PET-OMat-S (machine-learned potential) run on tetragonal Al₁₀RhTi₅ (P4mm, no. 99) finished: modulus of rigidity (Hill average) = 68.54 GPa, Young's modulus (Voigt–Reuss–Hill average) = 170.8 GPa, C11 = 179.4 GPa, C12 = 75.32 GPa, C13 = 77.88 GPa, C33 = 188.5 GPa
DFT-LDA run on trigonal ScGe₂SbS₅ (P3m1, no. 156) finished: me* = 0.75 m_0